Calculated properties

Task: estimate the r2SCAN result for NaCaCrF6 (P-31c).
Answer: magnetic moment 0.33 μB per atom

Task: estimate the PBEsol result for Pb2AsTaO6 (Amm2) (remark: doubtful).
Answer: unit-cell edge length c 6.202 Å

Q: What does PBE give for ZnNiPCl (No. 119) (under an applied pressure of 3 GPa)?
A: The density of states within about 0.2 eV of the Fermi energy is 0.550 states/eV per atom.

Task: estimate the PBEsol result for Hf2CN (No. 123) (using the Ti2CN cell parameters).
Answer: density of states within about 0.2 eV of the Fermi energy 0.190 states/eV per atom and average vF 9.653 10⁵ m/s